DFT results

Formula  Space group  Case  Functional  Remark  Result
fluorinated (-111) surface of monoclinic HfO<sub>2</sub> with 18.3 F atoms per nm²  -  reaction Hf* + F* + Zn(C2H5)2(g) → Hf(C2H5)* + ZnF(C2H5)(g) at a top Hf atom (originally bonded to 6 F; already out on the surface, 6.3 Å from its lattice site), for a reconstructed variant of the surface, lateral cell area 1.31 nm²  RPBE//r²SCAN+rVV10  not checked against measurements; the surface has many rebuilt forms, and lower ones may exist; the surface is metastable, as it has a lower form  energy of reaction for ligand uptake 1.22 eV
the reaction Ru(CH2CHCHCH2)(PhEt)* → Ru(PhEt)* + CH2CHCHCH2* on Ru(0001) precovered with 7.5 H per nm²  -  1.59 nm² cell, PhEt: ethylbenzene  harmonic transition-state theory on r²SCAN+rVV10//rev-vdW-DF2  the same calculation in rev-vdW-DF2 missed its lab check on clean surfaces' barriers; a bond is so stretched that an adsorbate may be little more than its pieces; the barrier may be far too high, as the path may not begin at the reactant's lowest pose; DFT didn't follow the whole path; may be too fast, as any rise to the separated fragments isn't counted  log10 of the rate constant of the forward reaction in s⁻¹ at 200 °C 0.9; log10 of the rate constant of the forward reaction in s⁻¹ at 300 °C 2.9; log10 of the rate constant of the forward reaction in s⁻¹ at 400 °C 4.3
wurtzite GaN  P63mc  Nb on Ga's site, charge +1, spin 1/2, about C1 symmetry, nucleus: Ga with 4 N at 1.94 to 1.97 Å, 3.29 Å from the atom with the most spin  PBEsol on HSE06 geometries  the isotropic part lacks core polarization  A<sub>iso</sub>(⁶⁹Ga) 100 MHz; dipolar hyperfine coupling T(⁶⁹Ga) (A∥ = A<sub>iso</sub> + 2T) 4.54 MHz
MgZnO<sub>2</sub> in space group Pmc2₁ with 3.12% Nb substitution on the Mg sublattice, 6.6×10²⁰ cm⁻³  -  ordered alloy, neutral dopants in a periodic supercell, undoped r2SCAN lattice parameters, without SOC  TASK on r²SCAN geometries  not checked against measurements  Nb character at the bottom of the conduction band 1.2 %; minority-minus-majority spin splitting of the conduction band minimum (CBM) 0.057 eV
bare tetragonal SrTiO3(001), SrO-ended  -  ordered monolayer of the alcohol C10H5F17O (R-OH → RO* + H*, R = 1H,1H,2H,2H-perfluorodecyl, H* on a surface anion), coverage 3.3 molecules nm⁻², 1 per surface cell  optB88-vdW on rev-vdW-DF2 geometries  not checked against measurements  ΔE<sub>rxn</sub> per molecule (vs uncoated surface + gas, negative if favourable) -2.52 eV
W substituting for Sc at the Σ3 (112)[1-10] symmetric tilt grain boundary in L1_2 Al<sub>3</sub>Sc  -  1.64 nm² per solute atom  DFT-PBEsol  not checked against measurements; the cut leaves faces that lie above the crystal's plain ones  Rice-Wang change in work of separation per solute atom, solute at its most stable site on either fracture surface (negative if embrittling) -0.29 eV
interstitial O near the interface of SiO2 on the polar faces of 4H-SiC  -  4.6 Å into the 4H-SiC from interface 1, the Si face, (0001), of 4H-SiC against SiO2, bonded to 1 C + 1 Si at charge 0, bonded to 3 Si at charge -2  DFT-HSE06  one site in one model; a metastable level; a charge may be bound only by the small cell; this method missed its lab check; includes rebonding  vertical transition level for charge -2 to -1 above the VBM of 4H-SiC 0.69 eV; E<sub>relax</sub> after vertical transition (-2 → -1) 1.67 eV; ΔQ = (Σ m<sub>i</sub> ΔR_i²)^½ between charge states -1 and -2 7.8 amu^½ Å
(100) LiF  -  reaction Li* + F* + THF(g) → Li vacancy + LiF(THF)(g) at a top Li atom (originally bonded to 5 F), in-plane supercell area: 1.18 nm2  r²SCAN+rVV10  not checked against measurements  net reaction energy per atom removed 3.29 eV
amorphous indium gallium zinc oxide with an atomic ratio of In:Ga:Zn = 3:1:1  -  O atom (neighbours Ga at 1.84 Å (which has 4 O), Ga at 1.86 Å (4 O), In at 2.13 Å (5 O); 2.41 Å from the defect) at an O vacancy (charge +2; the missing O was bonded to 2 In and 1 Ga; nearest metals Ga at 2.1 Å, In at 2.2 Å, In at 2.3 Å, In at 3.1 Å and Zn at 3.4 Å), broadening of 1 eV, energy axis shifted so the ZnO peak matches experiment  LAK with a full core hole on r²SCAN geometries  not checked against measurements; a learned potential made the glass  O K-edge XANES peak height (absolute cross section, peak 1 of 2) 1.08 Mb; O K-edge absorption cross section at the 2nd of 2 peaks 0.72 Mb
GaP  F-43m, No. 216  recoil event initiated on the gallium sublattice, 13.1 eV PKA bonded to 4 P, 144-atom supercell, 0 K, recoil along [-1 1 0.2], 43° from the direction to a bonded neighbor, impact parameter 0.5 Å relative to the Ga atom 3.8 Å ahead, single trajectory  r²SCAN molecular dynamics  -  number of surviving Ga vacancies 1; number of surviving P vacancies 0.00; number of displaced atoms remaining (interstitial, off-site or antisite) 1; number of same-species replacements 0.00; distance between the initial and final positions of the primary knock-on atom (PKA) 4.6 Å
Zr  P63/mmc  Ir on Zr's site  PBEsol on r²SCAN geometries  not checked against measurements  Ir defect formation energy (reference: elemental bulk Ir) -0.59 eV
In-Ga-O in the amorphous phase (In:Ga at. ratio 1:2)  -  O atom (bonded to 3 Ga; 3.30 Å from the defect) at interstitial H (charge -1; as H on metal; nearest metals Ga at 1.5 Å, Ga at 2.8 Å, Ga at 3.0 Å, Ga at 3.3 Å and In at 3.4 Å)  LAK on r²SCAN geometries  such values missed their lab check; a learned potential made the glass; usually not the lowest form at this charge  oxygen-17 quadrupolar coupling C_Q 5.75 MHz
missing O atom near the interface of a SiO<sub>2</sub> film on Si(001)  -  0.0 Å into the Si from interface 1, total charge 0, reaction: Si-Si + NH3 → Si-NH2 + H-Si  r²SCAN+rVV10  one path at one site in one model; the bonds that change differ from those named; may include a change elsewhere in the stack; not checked against measurements  energy of reaction (final minus initial state) 0.60 eV
reaction Cu(P(CH3)3)(Cp)* → Cu(P(CH3)3)* + (Cp)* on Al-terminated θ-CuAl2(001) precovered with 3.3 (Cp) per nm²  -  periodic surface cell of 1.83 square nanometres  r²SCAN+rVV10//rev-vdW-DF2  the same calculation in rev-vdW-DF2 missed its lab check on clean surfaces' barriers; the barrier may be far too high, as the path may not begin at the reactant's lowest pose; the surface itself rearranges; the layer rearranges into a higher form than its reference, and a lower one may exist; the search may have missed a lower arrangement of the layer; any barrier to entering the layer is left out  TS energy vs. gas-phase reactant -0.41 eV
double-layer WSSe with AbA BcB stacking order and S-terminated outer surfaces (planes S, W, Se, Se, W, S)  -  +4% in-plane biaxial strain, sites labeled bottom to top, uppercase for anions and lowercase for cations  HSE06-D3(BJ) on r²SCAN+rVV10 geometries  not checked against measurements  out-of-plane potential difference (top minus bottom, in vacuum) -46.0 mV
monoclinic ZrO<sub>2</sub>  -  vanadium atom occupying a Zr lattice site, charge -1, spin 1, about C1 symmetry, nucleus: Zr with 7 O at 2.08 to 2.27 Å, 3.42 Å from the atom with the most spin  r²SCAN on HSE06 geometries  hardly checked against measurements for such a metal; the isotropic part is numerically unsure by about 3 MHz; the isotropic part lacks core polarization; in a test radical the isotropic part was over 25% off the all-electron value  ⁹¹Zr Fermi contact term A<sub>iso</sub> -2.25 MHz